Simulation summary

Task: estimate the HSE06 result for an interstitial C defect in the near-interface region of a SiO2/4H-SiC(1-100) stack (0.9 Å into the 4H-SiC from interface 1, bonded to 3 C at charge +2, bonded to 3 C + 1 Si at charge -4) (remark: one site in one model; the defect moves or rebonds away from this site; this method missed its lab check).
Answer: isotropic part of the 29Si hyperfine tensor at the atom with the largest spin, charge state +1 -995.3 MHz